Computed values

ZrTiTe3(11-22) surface in P-31c; r2SCAN+rVV10; specific surface energy: 0.65 J/m2
MnSc7V8O32 in P1; r2SCANh; formation energy from the elements: -3.01 eV per atom
ZrMnSi2 in Immm, (100) surface; r²SCAN; specific surface energy: 1.82 J/m2
ErMnSi in Pnma; r²SCAN; formation energy from the elements: -0.68 eV per atom
Ti4C3(311) surface in C2/m; r²SCAN; specific surface energy: 2.37 J/m2
Ti5Al2C3 MAX phase, oxygen interstitial defect (O(i)); r²SCAN; binding energy for single-O insertion: 3.88 eV; relaxation volume of one O interstitial: 1.1 Å³; change in the cell's net magnetic moment due to a single oxygen interstitial: 0.00 μB
Mg3Pd4Sb in R-3m; r2SCAN+rVV10; formation energy from the elements: -0.66 eV per atom
alpha-LiGaO2; HSE06+D3; magnetization M: 0.00 μ_B/atom